DFT results

[HSE] 2H-tungsten diselenide, Se-site P, 2H polytype, at the measured lattice, charge -1, C3v symmetry: average distance between the defect P atom and 3 neighboring W atoms = 2.433 Å